Calculated properties

Calculations on H3O⁺-assisted cleavage of the Y–O bond by HF in water for the YCl2(H2O)-OY(OH)2(H2O) cluster model of Y2O3 (route starting with metal binding of the new group, in 1 M pre-associated etchant with 3 extra explicit solvent waters) with ωB97M-V/C-PCM//B3LYP-D4 (remark: this method missed its lab check; includes the metal's uptake of water; the metal may hold too few waters; forms with a further bridge, which can be much lower, were left out) yield a Gibbs energy of the reactant complex relative to the separated reactants (25 °C) of -229.5 kJ/mol, a Gibbs energy of the first transition state relative to the separated reactants (Y-F forms, 25 °C) of -226.8 kJ/mol, a Gibbs energy of the intermediate relative to the separated reactants (with the bond whole and a new group other than water on the metal, 25 °C) of -284.8 kJ/mol, a Gibbs energy of the second transition state relative to the separated reactants (Y-O breaks, 25 °C) of -212.6 kJ/mol and a Gibbs energy of the product complex relative to the separated reactants (25 °C) of -216.0 kJ/mol.

Calculations on aqueous-phase oxidation of the germanium–hydrogen bond of GeH(GeH3)F-H, a cluster representing germanium, by peroxyacetic acid (reactants plus 3 explicit H2O, etchant conc. 1 M, multistep oxidative route) with PBE0-D3(BJ)/SMD//B3LYP-D4 (remark: this method missed its lab check) yield a Gibbs energy of the reactant complex relative to the separated reactants (25 °C) of 21.5 kJ/mol, a Gibbs energy of the intermediate relative to the separated reactants (adduct, 25 °C) of 27.7 kJ/mol, a Gibbs energy of the second transition state relative to the separated reactants (Ge-O forms, H-O forms, Ge-H breaks and O-O breaks, 25 °C) of 105.5 kJ/mol and a Gibbs energy of the product complex relative to the separated reactants (25 °C) of -358.2 kJ/mol.

Calculations on the cleavage of the Si–Si bond in the Si cluster model Si(OH)3-SiH3 by aqueous HF2⁻ (no further explicit waters, etchant at 1 mol/L, associative path) with ωB97M-V/C-PCM//B3LYP-D4 (remark: this method missed its lab check; with so few waters the separated reactants lie too high, so the etchant seems too reactive) yield a Gibbs energy of the reactant complex relative to the separated reactants (25 °C) of -6.1 kJ/mol, a Gibbs energy of the first transition state relative to the separated reactants (Si-F forms, 25 °C) of 27.2 kJ/mol, a Gibbs energy of the intermediate relative to the separated reactants (adduct, 25 °C) of 11.5 kJ/mol, a Gibbs energy of the second transition state relative to the separated reactants (Si-Si breaks and 2 H transfers, 25 °C) of 31.5 kJ/mol and a Gibbs energy of the product complex relative to the separated reactants (25 °C) of -104.1 kJ/mol.

With PBE0-D3(BJ)/SMD//B3LYP-D4, we obtain for the Si–H bond-breaking reaction of the model silicon cluster Si(SiH3)F2-H with OH⁻ in water (3 added explicit waters, c(etchant) = 1 mol/L, along the associative path) (remark: this method missed its lab check) a Gibbs energy of the reactant complex relative to the separated reactants (25 °C) of 36.7 kJ/mol, a Gibbs energy of the intermediate relative to the separated reactants (adduct, 25 °C) of -49.6 kJ/mol, a Gibbs energy of the second transition state relative to the separated reactants (Si-H breaks and 3 H transfers, 25 °C) of 13.0 kJ/mol and a Gibbs energy of the product complex relative to the separated reactants (25 °C) of -128.7 kJ/mol.

With PBE0-D3(BJ)/SMD//B3LYP-D4, we obtain for the aqueous cleavage of the Si-O bond of Si(OH)3-OSi(OH)F2 (a cluster model of SiO2) by OH⁻ (3 further explicit waters, etchant at 1 mol/L, associative path) (remark: this method missed its lab check) a Gibbs energy of the reactant complex relative to the separated reactants (25 °C) of -53.6 kJ/mol, a Gibbs energy of the first transition state relative to the separated reactants (Si-O forms and 2 H transfers, 25 °C) of 14.2 kJ/mol, a Gibbs energy of the intermediate relative to the separated reactants (adduct, 25 °C) of -18.9 kJ/mol, a Gibbs energy of the second transition state relative to the separated reactants (Si-O breaks, 25 °C) of 3.2 kJ/mol and a Gibbs energy of the product complex relative to the separated reactants (25 °C) of -47.8 kJ/mol.

With PBE0-D3(BJ)/SMD//B3LYP-D4, we obtain for the aqueous cleavage of the Si-Ge bond of Si(SiH3)2(OH)-GeH3 (a cluster model of SiGe) by HF2⁻ (3 further explicit waters, etchant at 1 mol/L, associative path) (remark: this method missed its lab check) a Gibbs energy of the reactant complex relative to the separated reactants (25 °C) of 19.1 kJ/mol, a Gibbs energy of the first transition state relative to the separated reactants (Si-F forms and 2 H transfers, 25 °C) of 54.9 kJ/mol, a Gibbs energy of the first intermediate relative to the separated reactants (adduct, 25 °C) of 45.4 kJ/mol, a Gibbs energy of the second intermediate relative to the separated reactants (with the bond broken and a new group on the center, 25 °C) of 48.3 kJ/mol and a Gibbs energy of the product complex relative to the separated reactants (25 °C) of -45.0 kJ/mol.

Calculations on Si-N cleavage by F⁻(aq) + NH4⁺(aq) in Si(OH)3-N(SiH3)2 (SiN cluster model) (3 additional explicit water molecules, 1 M preassociated etchant, associative pathway) with ωB97M-V/SMD//B3LYP-D4 (remark: this method missed its lab check) yield a Gibbs energy of the reactant complex relative to the separated reactants (25 °C) of 15.2 kJ/mol, a Gibbs energy of the first transition state relative to the separated reactants (Si-F forms, 25 °C) of 34.4 kJ/mol, a Gibbs energy of the first intermediate relative to the separated reactants (adduct, 25 °C) of 20.0 kJ/mol, a Gibbs energy of the second transition state relative to the separated reactants (H transfer, 25 °C) of 56.8 kJ/mol, a Gibbs energy of the second intermediate relative to the separated reactants (adduct, 25 °C) of 38.1 kJ/mol and a Gibbs energy of the third transition state relative to the separated reactants (Si-N breaks and H transfer, 25 °C) of 41.0 kJ/mol.

Calculations on the aqueous cleavage of the Ge-O bond of Ge(OH)3-OGe(OH)3 (a cluster model of GeO2) by acetic acid (3 further explicit waters, etchant at 1 mol/L, associative path) with PBE0-D3(BJ)/SMD//B3LYP-D4 (remark: this method missed its lab check) yield a Gibbs energy of the reactant complex relative to the separated reactants (25 °C) of 5.1 kJ/mol, a Gibbs energy of the first transition state relative to the separated reactants (Ge-O forms, 25 °C) of 39.0 kJ/mol, a Gibbs energy of the first intermediate relative to the separated reactants (adduct, 25 °C) of 26.5 kJ/mol, a Gibbs energy of the second transition state relative to the separated reactants (H transfer, 25 °C) of 30.3 kJ/mol, a Gibbs energy of the second intermediate relative to the separated reactants (adduct, 25 °C) of 32.1 kJ/mol and a Gibbs energy of the third transition state relative to the separated reactants (Ge-O breaks, 25 °C) of 42.9 kJ/mol.

With r2SCAN-D4/SMD//B3LYP-D4, we obtain for the aqueous cleavage of the Si-C bond of Si(OH)3-CH2SiH3 (a cluster model of SiC or SiCO) by two HF (3 additional explicit water molecules, 1 M preassociated etchant, associative pathway) (remark: this method missed its lab check) a Gibbs energy of the reactant complex relative to the separated reactants (25 °C) of 11.4 kJ/mol, a Gibbs energy of the first transition state relative to the separated reactants (Si-F forms, 25 °C) of 61.9 kJ/mol, a Gibbs energy of the intermediate relative to the separated reactants (adduct, 25 °C) of 49.5 kJ/mol, a Gibbs energy of the second transition state relative to the separated reactants (Si-C breaks and H transfer, 25 °C) of 147.3 kJ/mol and a Gibbs energy of the product complex relative to the separated reactants (25 °C) of -85.1 kJ/mol.

With LC-ωPBE-D3(BJ)/SMD//B3LYP-D4, we obtain for the aqueous cleavage of the Sc-O bond of Sc(OH)F(H2O)-OSc(OH)2(H2O) (a cluster model of Sc2O3) by OH⁻ (3 further explicit waters, etchant at 1 mol/L, hydrolysis) (remark: this method missed its lab check; includes the metal's uptake of water; the metal may hold too few waters; forms with a further bridge, which can be much lower, were left out) a Gibbs energy of the reactant complex relative to the separated reactants (25 °C) of -81.1 kJ/mol, a Gibbs energy of the transition state relative to the separated reactants (Sc-O breaks, 25 °C) of -36.8 kJ/mol and a Gibbs energy of the product complex relative to the separated reactants (25 °C) of -46.1 kJ/mol.

With LC-ωPBE-D3(BJ)/SMD//B3LYP-D4, we obtain for the aqueous cleavage of the Ga-Sb bond of GaCl2(H2O)-SbH2 (a cluster model of GaSb) by HCl (3 further explicit waters, etchant at 1 mol/L, its parts already together, a path on which the metal first binds the new group) (remark: this method missed its lab check; includes the metal's uptake of water; the metal may hold too few waters) a Gibbs energy of the reactant complex relative to the separated reactants (25 °C) of 5.9 kJ/mol, a Gibbs energy of the first transition state relative to the separated reactants (Ga-Cl forms and Ga-O breaks, 25 °C) of 38.7 kJ/mol, a Gibbs energy of the first intermediate relative to the separated reactants (with the bond whole and a new group other than water on the metal, 25 °C) of -14.7 kJ/mol, a Gibbs energy of the second transition state relative to the separated reactants (H transfer, 25 °C) of 40.1 kJ/mol, a Gibbs energy of the second intermediate relative to the separated reactants (with the bond whole and a new group other than water on the metal, 25 °C) of 7.3 kJ/mol and a Gibbs energy of the third transition state relative to the separated reactants (Ga-Sb breaks, 25 °C) of 34.9 kJ/mol.

With ωB97M-V/SMD//B3LYP-D4, we obtain for hydrolysis of the Ge–Si bond in the SiGe cluster model GeH3-SiH3 by H2O in aqueous solution (model with 3 extra explicit waters, reacting directly in pure water without forming an adduct) (remark: this method missed its lab check) a Gibbs energy of the reactant complex relative to the separated reactants (25 °C) of 21.9 kJ/mol, a Gibbs energy of the first transition state relative to the separated reactants (Ge-O forms and Ge-Si breaks, 25 °C) of 195.6 kJ/mol, a Gibbs energy of the intermediate relative to the separated reactants (with the bond broken and a new group on the center, 25 °C) of 179.3 kJ/mol and a Gibbs energy of the product complex relative to the separated reactants (25 °C) of 14.6 kJ/mol.

With r2SCAN-D4/SMD//B3LYP-D4, we obtain for aqueous Si-Ge oxidation by CH3CO3H (SiGe cluster model: Si(OH)3-GeH3) (reactants plus 3 explicit H2O, etchant conc. 1 M, multistep oxidative route) (remark: this method missed its lab check) a Gibbs energy of the reactant complex relative to the separated reactants (25 °C) of 15.9 kJ/mol, a Gibbs energy of the first transition state relative to the separated reactants (Si-O forms and H transfer, 25 °C) of 70.3 kJ/mol, a Gibbs energy of the first intermediate relative to the separated reactants (adduct, 25 °C) of 50.0 kJ/mol, a Gibbs energy of the second intermediate relative to the separated reactants (adduct, 25 °C) of 36.7 kJ/mol, a Gibbs energy of the third transition state relative to the separated reactants (Ge-O forms, Si-Ge breaks, O-O breaks and H transfer, 25 °C) of 31.2 kJ/mol and a Gibbs energy of the product complex relative to the separated reactants (25 °C) of -456.0 kJ/mol.

With ωB97M-V/C-PCM//B3LYP-D4, we obtain for NH3-assisted hydrolysis of the Hf–O bond in the HfO2 cluster model Hf(OH)3-OHf(OH)3 in aqueous solution (with 3 extra water molecules treated explicitly, 1 mol L⁻¹ etchant, via hydrolysis) (remark: this method missed its lab check; includes the metal's uptake of water; the metal may hold too few waters; forms with a further bridge, which can be much lower, were left out) a Gibbs energy of the reactant complex relative to the separated reactants (25 °C) of -178.7 kJ/mol, a Gibbs energy of the transition state relative to the separated reactants (Hf-O breaks, 25 °C) of -115.9 kJ/mol and a Gibbs energy of the product complex relative to the separated reactants (25 °C) of -109.3 kJ/mol.

With PBE0-D3(BJ)/SMD//B3LYP-D4, we obtain for H3O⁺-assisted cleavage of the Si–O bond by HF in water for the Si(OH)F2-OSiH3 cluster model of SiO2 (3 additional explicit water molecules, 1 M preassociated etchant, associative pathway) (remark: this method missed its lab check) a Gibbs energy of the reactant complex relative to the separated reactants (25 °C) of 26.9 kJ/mol, a Gibbs energy of the first transition state relative to the separated reactants (Si-F forms and H transfer, 25 °C) of 52.1 kJ/mol, a Gibbs energy of the first intermediate relative to the separated reactants (adduct, 25 °C) of 30.0 kJ/mol, a Gibbs energy of the second transition state relative to the separated reactants (H transfer, 25 °C) of 35.7 kJ/mol, a Gibbs energy of the second intermediate relative to the separated reactants (adduct, 25 °C) of 28.4 kJ/mol and a Gibbs energy of the third transition state relative to the separated reactants (Si-O breaks, 25 °C) of 39.1 kJ/mol.

Calculations on the aqueous cleavage of the Ti-N bond of Ti(OOH)(OH)2-NHTi(OH)3 (a cluster model of titanium nitride in peroxide) by acid hydrolysis with H3O⁺ (with 3 extra water molecules treated explicitly, 1 mol L⁻¹ etchant, via hydrolysis) with LC-ωPBE-D3(BJ)/SMD//B3LYP-D4 (remark: this method missed its lab check; includes the metal's uptake of water; the metal may hold too few waters; forms with a further bridge, which can be much lower, were left out) yield a Gibbs energy of the reactant complex relative to the separated reactants (25 °C) of -7.6 kJ/mol, a Gibbs energy of the transition state relative to the separated reactants (Ti-N breaks, 25 °C) of 30.3 kJ/mol and a Gibbs energy of the product complex relative to the separated reactants (25 °C) of -68.9 kJ/mol.

With r2SCAN-D4/SMD//B3LYP-D4, we obtain for the reaction of the F⁻ ion with Si(SiH3)3-H (a cluster model of Si) in water that breaks the Si-H bond (adduct-free direct pathway, 1 M etchant, 3 added explicit waters) (remark: this method missed its lab check) a Gibbs energy of the reactant complex relative to the separated reactants (25 °C) of 32.6 kJ/mol, a Gibbs energy of the transition state relative to the separated reactants (Si-F forms, Si-H breaks and H transfer, 25 °C) of 122.6 kJ/mol and a Gibbs energy of the product complex relative to the separated reactants (25 °C) of 9.2 kJ/mol.

Calculations on aq. ClO⁻ oxidation of SiH(SiH3)2-SiH3 (Si-Si bond, Si cluster model) (single-step oxidation in 1 M etchant, 3 extra water molecules treated explicitly) with r2SCAN-D4/SMD//B3LYP-D4 (remark: this method missed its lab check) yield a Gibbs energy of the reactant complex relative to the separated reactants (25 °C) of 37.8 kJ/mol, a Gibbs energy of the transition state relative to the separated reactants (2 Si-O bonds form, Si-Si breaks and O-Cl breaks, 25 °C) of 31.4 kJ/mol and a Gibbs energy of the product complex relative to the separated reactants (25 °C) of -424.5 kJ/mol.

Calculations on H3O⁺-assisted cleavage of the Si–N bond by HF in water for the Si(NH2)3-NHBH2 cluster model of SiBN (3 additional explicit water molecules, 1 M preassociated etchant, associative pathway) with ωB97M-V/C-PCM//B3LYP-D4 (remark: this method missed its lab check) yield a Gibbs energy of the reactant complex relative to the separated reactants (25 °C) of -29.2 kJ/mol, a Gibbs energy of the first transition state relative to the separated reactants (Si-O forms, 25 °C) of -27.0 kJ/mol, a Gibbs energy of the first intermediate relative to the separated reactants (adduct, 25 °C) of -39.0 kJ/mol, a Gibbs energy of the second intermediate relative to the separated reactants (adduct, 25 °C) of -98.8 kJ/mol, a Gibbs energy of the third transition state relative to the separated reactants (2 H transfers, 25 °C) of -71.9 kJ/mol and a Gibbs energy of the third intermediate relative to the separated reactants (adduct, 25 °C) of -98.4 kJ/mol.

Calculations on low-k OSG Si-O scission by OH⁻(aq) with N(CH3)4⁺(aq) (cluster model Si(OSiH3)2(CH3)-OSiH3) (3 additional explicit water molecules, 1 M preassociated etchant, associative pathway) with r2SCAN-D4/SMD//B3LYP-D4 (remark: this method missed its lab check) yield a Gibbs energy of the reactant complex relative to the separated reactants (25 °C) of 32.7 kJ/mol, a Gibbs energy of the first transition state relative to the separated reactants (Si-O forms, 25 °C) of 55.2 kJ/mol, a Gibbs energy of the intermediate relative to the separated reactants (adduct, 25 °C) of 20.6 kJ/mol, a Gibbs energy of the second transition state relative to the separated reactants (Si-O breaks, 25 °C) of 33.4 kJ/mol and a Gibbs energy of the product complex relative to the separated reactants (25 °C) of -13.9 kJ/mol.

With ωB97M-V/SMD//B3LYP-D4, we obtain for the aqueous cleavage of the Si-H bond of Si(GeH3)2(SiH3)-H (a cluster model of SiGe) by HF (3 further explicit waters, etchant at 1 mol/L, associative path) (remark: this method missed its lab check) a Gibbs energy of the reactant complex relative to the separated reactants (25 °C) of 26.2 kJ/mol, a Gibbs energy of the intermediate relative to the separated reactants (adduct, 25 °C) of 84.3 kJ/mol, a Gibbs energy of the second transition state relative to the separated reactants (Si-H breaks and H transfer, 25 °C) of 89.5 kJ/mol and a Gibbs energy of the product complex relative to the separated reactants (25 °C) of -28.9 kJ/mol.

With LC-ωPBE-D3(BJ)/SMD//B3LYP-D4, we obtain for OH⁻-induced Si–N bond scission at the Si(OH)2-NH unit of the silicon nitride model ring Si(OH)2NH(SiH2NH) in water (3 added explicit waters, c(etchant) = 1 mol/L, along the associative path) (remark: this method missed its lab check) a Gibbs energy of the reactant complex relative to the separated reactants (25 °C) of 3.6 kJ/mol, a Gibbs energy of the first transition state relative to the separated reactants (Si-O forms, 25 °C) of 47.3 kJ/mol, a Gibbs energy of the intermediate relative to the separated reactants (adduct, 25 °C) of 1.7 kJ/mol and a Gibbs energy of the product complex relative to the separated reactants (25 °C) of -100.9 kJ/mol.

With ωB97M-V/SMD//B3LYP-D4, we obtain for the cleavage of the Si–N bond of the silicon nitride cluster model Si(NHSiH3)2(NH2)-NHSiH3 by HF in aqueous solution (3 added explicit waters, c(etchant) = 1 mol/L, along the associative path) (remark: this method missed its lab check) a Gibbs energy of the reactant complex relative to the separated reactants (25 °C) of 0.8 kJ/mol, a Gibbs energy of the first transition state relative to the separated reactants (Si-F forms, 25 °C) of 17.9 kJ/mol, a Gibbs energy of the first intermediate relative to the separated reactants (adduct, 25 °C) of -44.0 kJ/mol, a Gibbs energy of the second transition state relative to the separated reactants (2 H transfers, 25 °C) of 26.9 kJ/mol, a Gibbs energy of the second intermediate relative to the separated reactants (adduct, 25 °C) of -11.5 kJ/mol and a Gibbs energy of the third transition state relative to the separated reactants (Si-N breaks, 25 °C) of -4.6 kJ/mol.

Calculations on the aqueous cleavage of the Si-O bond of Si(OH)2F-OSi(OH)3 (a cluster model of SiO2) by OH⁻ (3 further explicit waters, etchant at 1 mol/L, associative path) with PBE0-D3(BJ)/SMD//B3LYP-D4 (remark: this method missed its lab check) yield a Gibbs energy of the reactant complex relative to the separated reactants (25 °C) of -41.2 kJ/mol, a Gibbs energy of the first transition state relative to the separated reactants (Si-O forms and H transfer, 25 °C) of -6.5 kJ/mol, a Gibbs energy of the intermediate relative to the separated reactants (adduct, 25 °C) of -34.9 kJ/mol, a Gibbs energy of the second transition state relative to the separated reactants (Si-O breaks, 25 °C) of 3.6 kJ/mol and a Gibbs energy of the product complex relative to the separated reactants (25 °C) of -26.9 kJ/mol.